DFT results

| Formula | Space group | Theory | Remark | Directional harmonic mean hole mass ⟨1/m_h*⟩⁻¹ [m_e] |
|---|---|---|---|---|
| MgGeCS | Pmm2, orthorhombic | DFT (PBEsol) | doubtful | 0.771 |
| Ga5AlP3As3 | Cm, monoclinic | DFT (r2SCAN) | - | 0.208 |